GeIr<sub>2</sub>Si<sub>5</sub>Sr<sub>2</sub> in Amm2 was studied in rMS-RPBEl (remark: doubtful: it includes the strain energy of another functional's geometry), where its E<sub>form</sub> equals -0.5 eV per atom.

Within optB86b-vdW, MoNb<sub>2</sub>Zn in P4/mmm (remark: doubtful: it includes the strain energy of another functional's geometry) is found to have an E<sub>form</sub> of -0.1 eV per atom.

Within PET-OMAD-S (machine-learned potential), C15 TaV<sub>2</sub> is found to have an E<sub>form</sub> of -0.1 eV per atom.

ClHg<sub>8</sub>I<sub>3</sub>N<sub>4</sub> in P-3m1 was studied in GGA-PBEsol, where its E<sub>form</sub> equals 0.1 eV per atom.

Within MS0, a freestanding sheet of HfS<sub>2</sub>Te<sub>2</sub>Zr in P2/m (1 layer) (remark: doubtful: it includes the strain energy of another functional's geometry) is found to have an E<sub>form</sub> of -1.2 eV per atom.

CuGaGe<sub>3</sub> in P3<sub>1</sub>21 was studied in GGA-PBEsol, where its E<sub>form</sub> equals 0.1 eV per atom.

Within GGA-PBEsol, Hf<sub>2</sub>N<sub>5</sub>NbZr<sub>2</sub> in Imm2 is found to have an E<sub>form</sub> of -1.8 eV per atom.

Within r²SCAN+rVV10, I<sub>4</sub>LiMnNa in I-4 is found to have an E<sub>form</sub> of -1.3 eV per atom.

Within r²SCAN, Mg<sub>6</sub>S<sub>5</sub>Se in R3 is found to have an E<sub>form</sub> of -1.6 eV per atom.

Ga<sub>3</sub>Rh<sub>2</sub>Ru in P4/mmm was studied in r²SCAN+D3(BJ), where its E<sub>form</sub> equals -0.7 eV per atom.

AgRh<sub>2</sub>Y<sub>3</sub> in P4/mmm was studied in HSE (remark: doubtful: it includes the strain energy of another functional's geometry), where its E<sub>form</sub> equals -0.8 eV per atom.

Within GGA-PBEsol, Al<sub>6</sub>CuRh<sub>5</sub> in Immm is found to have an E<sub>form</sub> of -0.9 eV per atom.

InO<sub>3</sub>Sb in R3c was studied in LDA (remark: doubtful: it includes the strain energy of another functional's geometry), where its E<sub>form</sub> equals -1.7 eV per atom.

Within SevenNet-0 (machine-learned potential), Y2IrNiAl in Imm2 is found to have an E<sub>form</sub> of -0.8 eV per atom.

Within GGA-PBEsol, Al<sub>2</sub>Ba<sub>2</sub>O<sub>9</sub>SnSr in P-3m1 is found to have an E<sub>form</sub> of -2.6 eV per atom.

Within TM, a sheet of TaGaOCl4 in C2 (1 layer) (remark: doubtful: it includes the strain energy of another functional's geometry) is found to have an E<sub>form</sub> of -1.5 eV per atom.